Compound, System, Functional, Quadrupole coupling eQVzz/h of ¹¹B [MHz], Net spin on the atom (in its Voronoi cell) [electrons]
c-BN, "substitutional oxygen on the nitrogen site complexed with a boron monovacancy, charge 0, spin 1, about C3v symmetry, nucleus: B with 4 N at 1.51 to 1.58 Å, 1.51 Å from the atom with the most spin, mean of 3 alike", r2SCAN on HSE06 geometries, -0.49, -0.009